Simulation summary

compound; space group; system; functional; remark; result
OH-functionalized Si(111) surface with one group bonded to each top-layer Si; -; band of the O-H stretch of OH bonded to Si (5 modes per cell) at the reacting site before the step O-H* + MoO2Cl2 → O-MoO2Cl* + HCl, 1.2 nm² cell; DFT-PBEsol; "not checked against measurements; an idealized termination; rough, from few k-points"; infrared intensity (per cell, summed over both in-plane directions) 310 km/mol
ZB indium phosphide; -; Be(In)–Sn(In) complex, charge 0, atom: Be with 4 P at 2.23 to 2.30 Å, part of the defect; r²SCAN ΔSCF; "such values missed their lab check, which had only other elements; one k-point can split like atoms by about 0.3 eV; functionals differ on Be's initial-state shifts"; "initial-state part of the Be 1s shift (relative to Be on In's site at charge -1) 0.31 eV; final-state (screening) part of the Be 1s shift (relative to Be on In's site at charge -1) 0.01 eV"
amorphous multicomponent oxide with In, Ga and Zn cations in a mole ratio of 3:2:1; -; "O atom (bonded to 1 In and 2 Ga; to 2 In and 2 Ga without the defect; 2.35 Å from the defect) at an O vacancy (charge +2; the missing O was bonded to 1 In, 1 Ga and 1 Zn; nearest metals Ga at 2.1 Å, Zn at 2.1 Å, In at 2.2 Å, Ga at 3.1 Å and Ga at 3.3 Å)"; DFT-r2SCAN; "not checked against measurements; a learned potential made the glass; without the cell's charged background, about 0.2 eV higher per unit of positive charge; with the core hole its sign may differ"; "initial-state O 1s binding-energy shift (relative to its element's mean in the defect-free film) 0.27 eV; initial-state O 1s binding-energy shift (relative to the same atom without the defect) 0.28 eV"
the gas-phase dissociation VCl3(NHtBu) → VCl2(NHtBu) + Cl; -; -; PBE0-D3(BJ)//ωB97X-D3(BJ); not checked against measurements; bond dissociation energy at 0 K 3.33 eV
V_O–NH complex near the m-HfO2(001)/a-SiO2 interface; -; 2.0 Å into the amorphous SiO2 from interface 1; TASK; "one site in one model; a metastable level in HSE06; the same calculation in HSE06 missed its lab check"; "transition level above valence band of monoclinic HfO2 (+3/+2) 1.78 eV; transition level above valence band of monoclinic HfO2 (+2/+1) 0.74 eV"
(10-10) surface of β-Si3N4 terminated by NH2 (4.5 nm⁻²) and NH (4.5 nm⁻²); -; "etch step (*N)2SiF2 + HCl(g) → (*N)SiClF2 + *NH (HCl breaking the Si-N back bond; once the site has reacted with 1 HF), 1.32 nm² cell"; transition-state theory on r²SCAN+rVV10; "this method missed its lab check on barriers; a higher saddle may lie on the way; a proton is already shared or passed in the adsorbed state; the saddle covers only a later part of the step"; "log10 of the rate constant of crossing the barrier in s⁻¹ (from the adsorbed state, 25 °C) -27.5; log10 of the rate constant of crossing the barrier in s⁻¹ (from the adsorbed state, 250 °C) -10.4; log10 of the rate constant of crossing the barrier in s⁻¹ (from the adsorbed state, 600 °C) -1.3"
hafnium nitride; Fm-3m; vacancy-assisted iridium migration, on N's site, paired with a vacancy of N; DFT-r2SCAN; "not checked against measurements; activation energies built on it missed their lab check"; "migration barrier (in all three dimensions) 3.23 eV; top of the highest hop in which the guest moves (above the lowest guest-vacancy pair) 2.84 eV"
A-lanthanum oxide; -; Hf(La)–V(O) complex, charge 0, spin 1/2, on the O site with 4 La at a mean 2.39 Å, about Cs symmetry, nucleus: O with 1 Hf at 2.04 Å and 3 La at 2.38 to 2.47 Å, 2.45 Å from the atom with the most spin, mean of 2 alike; DD-PBE0 on HSE06 geometries; this charge is never the stable one; "isotropic ¹⁷O hyperfine coupling a -1.35 MHz; axial ¹⁷O hyperfine coupling b (A∥ = a + 2b) -3.75 MHz; net spin on the atom (in its Voronoi cell) 0.049 electrons"
bare W(110); -; "surface W atom (bonded to 10 W, and to Br of the adsorbate; level with the adsorbate-free surface's top heavy atom; one of 4 alike) beside reacted TiBr4 (split into Br2Ti (on W) and 2 × Br (on W)), coverage 0.88 per nm²"; r²SCAN ΔSCF on r²SCAN+rVV10 geometries; "its lab check passed, but had no case like this; other products may be lower"; "core-level W 4f7/2 binding energy (from the Fermi level, calibrated to one measured line) 31.19 eV; core-level W 4f7/2 binding-energy shift (relative to the substrate's own line) -0.20 eV; initial-state part of the W 4f7/2 shift (relative to the substrate's own line) -0.06 eV; final-state (screening) part of the W 4f7/2 shift (relative to the substrate's own line) -0.14 eV"
zinc-blende ZnS; F-43m; Mn(i); DFT-r2SCAN; -; "Bader charge of the Mn atom (defect charge +2) 1.15 e; Bader charge of the Mn atom (defect charge +1) 0.88 e; Bader charge of the Mn atom (defect charge 0) 0.56 e"
amorphous InGaZnO4 with 6.9 OH per nm²; -; band of the antisymmetric C-H stretch of CH3 bonded to C (4 modes per cell) at the reacting site after the step O-AlMe(OiPr)* + H2O → O-Al(OH)(OiPr)* + CH4 (earlier: AlMe2(OiPr) monomer binds at O-H and loses Me as CH4), 1.2 nm² cell; r²SCAN+rVV10; "such values missed their lab check in r2SCAN+rVV10; one small patch, and a learned potential made the glass; the product may have lower forms"; "harmonic wavenumber of the band's lowest mode 3076 cm-1; harmonic wavenumber of the band's highest mode 3110 cm-1"
an NbOI2-type monolayer of NbOFCl (F above, Cl below); -; in a form with no polar shift, on the polar form's lattice; DFT-PBEsol; not checked against measurements; energy relative to the polar form 11.71 meV per 8-atom cell
intermediate in the aqueous oxidation of the Si-Si bond of SiH2(SiH3)-SiH3 (a cluster model of silicon) by HO2⁻; -; "6 further explicit waters, etchant at 1 mol/L, multistep oxidation; at this point: with the bond whole"; B3LYP-D4/C-PCM; -; Si-Si distance (bond to the leaving group) 2.367 Å
shorted capacitor of polar (Pca21) Hf0.5Zr0.5O2 (001) on Ti-ended TiN(111) and under Mo(110); -; 8 cation planes thick, ordered alloy, rock-salt TiN and bcc Mo strained to fit the film, abrupt single-domain model, polarization counted from cubic fluorite, polarized away from the top interface, planes counted from the interface that the polarization points away from; r²SCAN+rVV10; "not checked against measurements; the film became distorted at an interface"; "out-of-plane polar cation-anion offset in cation plane 2 0.22 Å; out-of-plane polar cation-anion offset in cation plane 3 0.24 Å; out-of-plane polar cation-anion offset in cation plane 4 0.24 Å; out-of-plane polar cation-anion offset in cation plane 5 0.24 Å; out-of-plane polar cation-anion offset in cation plane 6 0.24 Å; out-of-plane polar cation-anion offset in cation plane 7 0.16 Å"
initially bare α-Al2O3(1-102), after replacing 8.2 O per nm² by S; -; 1.22 nm² cell; r²SCAN+rVV10; a rebuilt layer, which a real surface needn't reach; "highest occupied level of the slab's upper half (relative to vacuum) -6.89 eV; lowest unoccupied level of the slab's upper half (relative to vacuum) -3.52 eV"
first intermediate in the aqueous cleavage of the Si-Si bond of Si(OH)3-Si(SiH3)2GeH3 (a cluster model of SiGe) by HF2⁻; -; "3 further explicit waters, etchant at 1 mol/L, associative path; at this point: adduct"; ωB97M-V/SMD//B3LYP-D4; -; "Si-Si Wiberg bond order (bond to the leaving group) 0.82; intrinsic atomic orbital charge on the central Si 1.61 e; intrinsic atomic orbital charge on the leaving Si -0.24 e; Si-F Wiberg bond order (new bond) 0.45"